First-principles data

Task: estimate the HSE06 result for a Zr dopant on a Hf site complexed with an Y dopant on a Hf site in ferroelectric orthorhombic HfO2 (charge 0, spin 1/2, about C1 symmetry, nucleus: Y with 7 O at 2.15 to 2.43 Å, part of the defect, 4.67 Å from the atom with the most spin) (remark: the electron may be partly the host's own).
Answer: Voronoi atomic spin population ρ 0.004 electrons, PAW-sphere p spin population of the atom 0.006 electrons, d-projected spin magnetization within the atom's PAW sphere 0.001 electrons and f-orbital spin population in the atom's PAW sphere 0.002 electrons

Q: What does HSE06 give for vanadium (V, which isn't a vacancy) on Si's site next to a vacancy of C in 4H-SiC (P63mc) (4H polytype, charge 0, spin 1/2, on the hexagonal site of C and the hexagonal site of Si, about Cs symmetry, nucleus: Si with 4 C at 1.87 to 1.89 Å, 5.17 Å from the atom with the most spin, mean of 2 alike)?
A: The Voronoi atomic spin population ρ is -0.009 electrons, the s contribution to the site's PAW-sphere spin magnetisation is -0.002 electrons, the PAW-sphere p spin population of the atom is -0.004 electrons and the d-projected spin magnetization within the atom's PAW sphere is -0.001 electrons.